anti-ThCr2Si2-type La2BiO2 by r2SCAN-L => near-Fermi-level density of states (DOS, window half-width ≈ 0.4 eV) 0.180 states/eV per atom
ZnCdO4 in P21/c by MACE-MPA-0 (machine-learned potential) => Hill-averaged shear modulus GH 40.20 GPa, aggregate Young's modulus Y (VRH) 109.0 GPa, frequency of the highest optical mode at Γ in the computed cell 750.1 cm⁻¹, mixing enthalpy with respect to Pa-3 ZnO2 and Pa-3 CdO2 20.25 meV atom⁻¹, polycrystalline Poisson's ratio ν (Hill average) 0.356, aggregate compressional wave velocity VP 5.566 km s⁻¹